| Formula | Symmetry | System | Theory | Remark | Result |
|---|---|---|---|---|---|
| CdPbBr6 | R-3 | - | r²SCAN | - | m_e* 0.30 m_0 |
| HfZr2N2 | Immm | - | WC | - | density of states within about 0.2 eV of the Fermi energy 0.474 states/eV per atom |
| PtSn | P63/mmc | using the TiSn cell parameters | HSE06 | - | lowest zone-center optical phonon frequency (negative if imaginary) 44.35 cm⁻¹ |
| KNa2VO4 | I-42m | at p = 7.5 GPa | PBEsol | - | lowest zone-center optical phonon frequency (negative if imaginary) 142.2 cm⁻¹ |
| Mg4ZnSe5 | R3m | - | PBEsol+U | - | m_e* 0.17 m_0 |
| ZrV3C4 | Pmmm | - | PET-OMat-S (machine-learned potential) | - | Hill-averaged shear modulus G_H 162.9 GPa; Young's modulus (Voigt–Reuss–Hill average) 403.7 GPa; Poisson's ratio (Voigt–Reuss–Hill average) 0.239; longitudinal wave velocity of the polycrystalline aggregate 8.869 km/s; transverse wave speed c_T in a polycrystalline solid 5.195 km/s; Debye temperature Θ_D from the average sound velocity 794.8 K |
| MgCuZn | I4mm | - | PBEsol | - | heat of formation -0.09 eV per atom |
| GaGeSb | R-3m | - | r²SCAN | - | atomic volume 26.9 Å3/atom |
| CaYCuAl | F-43m | using the CaYCuGa cell parameters | HSEsol | - | density of states within about 0.2 eV of the Fermi energy 0.466 states/eV per atom; average Fermi velocity 5.835 10⁵ m/s |
| ZrNiCuAl | P-6m2 | - | r²SCAN | - | density 6.713 g/cm³; mean nearest-neighbour (NN) spacing 2.523 Å; lattice parameter along the a axis 4.144 Å; lattice parameter c 7.998 Å; minimum pair distance r_min around Ni sites 2.460 Å |
| Ca2SeF2 | I4/mmm | - | r²SCAN+D3(BJ) | - | mean clamped-ion dielectric constant 3.961; directionally averaged long-wavelength refractive index 1.990; refractive index difference n_e − n_o -0.224 |
| TaPt2Cu | Pmmm | - | PET-OMat-S (machine-learned potential) | - | atomic volume 15.2 Å3/atom |
| Lu4N3 | I4/mmm | - | PBEsol | - | heat of formation -1.61 eV per atom |
| Ba2ZrTiO6 | Fm-3m | -0.75% uniaxial strain along [111] | r²SCAN | - | lattice parameter along the a axis 8.180 Å; density 6.186 g/cm³; mean nearest-neighbour (NN) spacing 2.176 Å; minimum first-shell distance around Zr 2.105 Å; first-shell Zr bond distance (max.) 2.105 Å; average transverse strain 0.182 % |
| PdIn | P63/mmc | - | PBEsol | - | atomic volume 19.8 Å3/atom |
| ScGa2AlN4 | Amm2 | - | PBEsol | - | m_e* 0.25 m_0 |
| magnesium selenide (MgSe) | P3m1 | - | PBEsol | - | atomic volume 26.2 Å3/atom |
| TiHfZr2 | P4/mmm | - | PBEsol | - | basal-plane resistivity scaling figure of merit (ρ_0λ) 5.932 10⁻¹⁶ Ω m²; out-of-plane (c-axis) ρλ product 5.982 10⁻¹⁶ Ω m² |
| B20 PtAl | - | sheared by +1.5% between the [110] and [001] axes | EAM (force field) | - | strain energy per atom 0.219 meV per atom; τ_shear 0.316 GPa |
| Pb3S2Se | P4/mmm | - | PBEsol | without LO-TO splitting | highest optical phonon frequency at Γ 208 cm⁻¹ |
| Sn4Se3S | Cm | - | PBEsol | - | atomic volume 30.9 Å3/atom |
| MgTiAgIn | P4mm | - | HSE06 | - | lowest zone-center optical phonon frequency (negative if imaginary) 82.56 cm⁻¹ |
| Ti2VC2Si | P63mc | - | PBEsol | - | electron-phonon resistivity at 300 K 29.4 μΩ cm |
| NaLi2TaO4 | C2/m | - | r²SCAN | - | mean clamped-ion dielectric constant 3.447; directionally averaged long-wavelength refractive index 1.857 |